optB88-vdW//rev-vdW-DF2 gives the reaction MoO2Br2* → MoO2Br* + Br* on Mo(321) precovered with 10.8 H per nm² (1.11 nm² cell) (remark: the same calculation in rev-vdW-DF2 missed its lab check on clean surfaces' barriers; it may split as it lands; a ligand has nearly left the adsorbed molecule; the layer rearranges into a higher form than its reference, and a lower one may exist) a forward activation barrier from the adsorbed reactant of 0.16 eV.